At the MACE-MPA-0 (machine-learned potential) level, the orthorhombic CoP(100) surface (5.0 Å film) shows a surface energy of 2.14 J/m2. According to PET-OMat-S (machine-learned potential), the cubic W4GaS8(001) surface in F-43m (4.9 Å film) has a surface energy of 0.39 J/m2. According to PET-OMat-S (machine-learned potential), the orthorhombic LaFe2AsN(100) surface in Cmcm (3.8 Å film) has a surface energy of 1.26 J/m2. At the SevenNet-l3i5 (machine-learned potential) level, the (11-20) surface of WC-type NbN in P-6m2 (7.3 Å film) shows a surface energy of 2.82 J/m2. At the DFT (r2SCAN) level, the (010) surface of Hg2ZnTe3 in Imm2 (6.9 Å film) shows a surface energy of 0.18 J/m2. According to DFT (PBEsol), the γ-TiAl(110) surface (8.0 Å film) (remark: doubtful: it includes the strain energy of another functional's geometry) has a surface energy of 1.84 J/m2. At the WC level, the cubic Li2PdGa(110) surface in F-43m (12.8 Å film) (remark: doubtful: it includes the strain energy of another functional's geometry) shows a surface energy of 1.04 J/m2. At the DFT (PBEsol) level, the (110) surface of InGaP2 in Pmn21 (3.6 Å film) shows a surface energy of 0.78 J/m2. At the DFT (PBE) level, the orthorhombic HfPdSi(001) surface in Pnma (15.0 Å film) (remark: doubtful: it includes the strain energy of another functional's geometry) shows a surface energy of 2.34 J/m2. At the DFT (PBE) level, the orthorhombic TaMo(010) surface in Cmmm (7.0 Å film) shows a surface energy of 2.64 J/m2. At the DFT (r2SCAN) level, the (10-11) surface of Au2In3Sn in R-3m (4.0 Å film) (remark: doubtful: it includes the strain energy of another functional's geometry) shows a surface energy of 0.67 J/m2. At the WC level, the orthorhombic NiSi(100) surface in Pmmn (9.0 Å film) (remark: doubtful: it includes the strain energy of another functional's geometry) shows a surface energy of 1.74 J/m2. At the EAM (force field) level, the (010) surface of TaW in Imma (4.6 Å film) shows a surface energy of 2.23 J/m2. According to DFT (PBE), the (110) surface of Cs2Au2Br3Cl3 in Fmm2 (8.0 Å film) has a surface energy of 0.06 J/m2. At the PET-MAD-S 1.6 (machine-learned potential) level, the tetragonal WSi2(001) surface in I4/mmm (11.7 Å film) shows a surface energy of 2.20 J/m2. According to DFT (PBE), the tetragonal LaC2(110) surface in I4/mmm (5.6 Å film) has a surface energy of 0.56 J/m2. According to LAK, the cubic GaSb(110) surface (8.6 Å film) (remark: doubtful: it includes the strain energy of another functional's geometry) has a surface energy of 0.53 J/m2. According to MACE-MPA-0 (machine-learned potential), the orthorhombic LiCuS2(100) surface in Pnnm (11.7 Å film) has a surface energy of 0.21 J/m2. According to DFT (PBE), the vacancy-ordered double perovskite Cs2PbCl6(110) surface (7.7 Å film) has a surface energy of 0.07 J/m2. At the PBE+D3(BJ) level, the tetragonal Bi2O2Se(101) surface in I4/mmm (3.7 Å film) (remark: doubtful: it includes the strain energy of another functional's geometry) shows a surface energy of 0.62 J/m2. According to DFT (PBE), the (110) surface plane of stishovite (SiO2) in P42/mnm (8.9 Å film) (remark: doubtful: it includes the strain energy of another functional's geometry) has a surface energy of 1.18 J/m2. Experiment gives SiO2 (amorphous) a mean surface energy of 0.259 J/m² (296 K, heat of solution). At the DFT (r2SCAN) level, the (110) surface of antifluorite Mg2Sn in Fm-3m (7.1 Å film) (remark: doubtful: it includes the strain energy of another functional's geometry) shows a surface energy of 0.73 J/m2. At the DFT (PBE) level, the tetragonal SbVO4(100) surface in I-4m2 (3.9 Å film) (remark: doubtful: it includes the strain energy of another functional's geometry) shows a surface energy of -0.29 J/m2. At the r²SCAN+rVV10 level, the orthorhombic ordered PtGe0.5Si0.5(100) surface in Pmma (7.4 Å film) (remark: doubtful: it includes the strain energy of another functional's geometry) shows a surface energy of 1.00 J/m2. According to PET-OMAD-S (machine-learned potential), the tetragonal LaAlO3(100) surface in I4/mcm (8.1 Å film) has a surface energy of 0.99 J/m2. At the PET-MAD-S 1.6 (machine-learned potential) level, the orthorhombic TiVSi4(110) surface in F222 (6.1 Å film) shows a surface energy of 2.67 J/m2. According to CHGNet 0.3.0 (machine-learned potential), the body-centered cubic Mo(110) surface (20.1 Å film) has a surface energy of 1.93 J/m2. In experiments on Mo (bcc, Im-3m), the mean surface energy is 2.2 J/m². According to DFT (r2SCAN), the B3 AlAs(110) surface (8.0 Å film) has a surface energy of 0.85 J/m2. According to DFT (LDA), the orthorhombic ordered Sn0.5Ge0.5O2(010) surface in Cmmm (6.6 Å film) (remark: doubtful: it includes the strain energy of another functional's geometry) has a surface energy of 1.23 J/m2. At the DFT (PBEsol) level, the tetragonal ThGeTe(100) surface in I4/mmm (4.2 Å film) (remark: doubtful: the cells may differ in a second way, such as a distortion that only some of them made, so their differences needn't come from the stated change) shows a surface energy of 0.96 J/m2. At the PET-MAD-S 1.6 (machine-learned potential) level, the (10-10) surface of TiNbC2 in R-3m (3.6 Å film) shows a surface energy of 3.08 J/m2. According to PET-MAD-S 1.6 (machine-learned potential), the rhombohedral ordered ZnS0.5Se0.5(11-20) surface in R3m (5.8 Å film) has a surface energy of 0.51 J/m2.